Calculated properties

compound	space group	observed	functional	result
rhombohedral CaBiIn2O6	R3	-	r2SCAN shifted to the HSE06 gap	n_o(589 nm) 2.42; c-axis refractive index at 589 nm 1.98
monoclinic CsVP2O7	P21/c	-	r2SCAN+U shifted to the HSE06 gap	589 nm refractive index along an indicatrix axis inclined at 14° to a 1.67; n (E ∥ b, λ = 589 nm) 1.72; n (λ = 589 nm, E at 29° to c) 1.73
monoclinic C11H14Cl3NO3	P21	-	r2SCAN+rVV10 shifted to the HSE06 gap	589 nm refractive index along an indicatrix axis inclined at 36° to a 1.57; n (E ∥ b, λ = 589 nm) 1.72; n (λ = 589 nm, E at 48° to c) 1.74
rhombohedral SrMg3Cl8	R-3m	-	r2SCAN+rVV10 shifted to the HSE06 gap	n_o(589 nm) 1.66; c-axis refractive index at 589 nm 1.68
rhombohedral TlSr2AtO6	R3	-	r2SCAN shifted to the HSE06 gap	n_o(589 nm) 2.76; c-axis refractive index at 589 nm 2.70
monoclinic C10H10Br2O6	Cc	-	r2SCAN+rVV10 shifted to the HSE06 gap	n (λ = 589 nm, E at 4° to c) 1.67; refractive index at 589 nm for light polarized almost perpendicular to the bc plane 1.74; n (E ∥ b, λ = 589 nm) 1.89
Ni(OH)2	Cm	Ni(OH)2 (theophrastite, P-3m1): refractive index 1.759 (at 589 nm, in the basal plane, approximate)	r2SCAN+U shifted to the HSE06 gap	589 nm refractive index along an indicatrix axis inclined at 5° to a 1.79; n(589 nm) nearly ⊥ ab 1.80; n (E ∥ b, λ = 589 nm) 1.81
tetragonal Rb2MnSiTe4	I-42m	-	r2SCAN+rVV10 shifted to the HSE06 gap	n_o(589 nm) 2.57; c-axis refractive index at 589 nm 2.89
orthorhombic KMgRhF6	Imma	-	r2SCAN shifted to the HSE06 gap	n_a(589 nm) 1.53; n (E ∥ b, λ = 589 nm) 1.59; c-axis refractive index at 589 nm 1.50
monoclinic Pd2As2O7	C2/m	-	r2SCAN shifted to the HSE06 gap	n (λ = 589 nm, E at 28° to c) 1.87; 589 nm refractive index along an indicatrix axis inclined at 53° to a 2.26; n (E ∥ b, λ = 589 nm) 2.27
Mg(ClO3)2·2H2O	P21/c	-	r2SCAN+rVV10 shifted to the HSE06 gap	n (E ∥ b, λ = 589 nm) 1.53; 589 nm refractive index along an indicatrix axis inclined at 14° to a 1.66; n (λ = 589 nm, E at 21° to c) 1.69
monoclinic RbNaCd3S4	Cm	-	r2SCAN+rVV10 shifted to the HSE06 gap	n (λ = 589 nm, E at 20° to c) 2.21; n (E ∥ b, λ = 589 nm) 2.29; 589 nm refractive index along an indicatrix axis inclined at 65° to a 2.34
orthorhombic CoPS	Pca21	-	r2SCAN shifted to the HSE06 gap	n_a(589 nm) 4.40; n (E ∥ b, λ = 589 nm) 4.42; c-axis refractive index at 589 nm 4.40
orthorhombic Ba4AlIr2O10	Cmc21	-	r2SCAN shifted to the HSE06 gap	n_a(589 nm) 1.30; n (E ∥ b, λ = 589 nm) 2.35; c-axis refractive index at 589 nm 1.89
monoclinic Li3OsH7	Cm	-	r2SCAN shifted to the HSE06 gap	589 nm refractive index along an indicatrix axis inclined at 7° to a 2.03; n (E ∥ b, λ = 589 nm) 2.05; n(589 nm) nearly ⊥ ab 2.09
rhombohedral Ca3Zr3WN8	R-3m	-	r2SCAN shifted to the HSE06 gap	n_o(589 nm) 3.49; c-axis refractive index at 589 nm 2.96